Simulation summary

| compound | symmetry | case | functional | remark | total magnetization of the cell [μ_B] | maximum site-projected spin moment [μ_B] |
|---|---|---|---|---|---|---|
| HC2N3 | Cmc21 | neutral N interstitial, 48-atom cell | DFT-r2SCAN | - | 1 | 0.276 |
| RbAlC2O6 | R-3 | Cd substituting for Al, 1 in 4 | r²SCAN+rVV10 | - | 1 | 0.062 |
| anatase (TiO2) | - | K-on-Ti substitution, sublattice concentration 1/10 | DFT (LDA) | - | 2.969 | 0.723 |
| Fr3LuF6 | I4/m | neutral Fr vacancy (8-fold site), 30-atom cell | r²SCAN+D3(BJ) | - | 1 | 0.153 |
| GdNiP | P63/mmc | Se substituting for P, 1 in 12 | DFT-HSE06 | - | 86.37 | 7.165 |
| Al$_{4}$InAs$_{4}$Sb | R3m | neutral Cu interstitial (Cu$_{i}$), periodic cell with 40 atoms | r²SCAN+D4 | doubtful: the moment doesn't fit the electron count, so bands are partly filled on this k-mesh | 0.556 | 0.092 |
| palmierite-type strontium orthovanadate | - | Ti atom occupying a vanadium lattice site (Ti$_{V}$), site fraction 1/4 | DFT-r2SCAN | - | 1 | 0.239 |
| tetragonal SrHfO3 | I4/mcm | Na substituting for Sr, 1 in 6 | DFT-PBEsol | doubtful: the moment doesn't fit the electron count, so bands are partly filled on this k-mesh | 0.717 | 0.062 |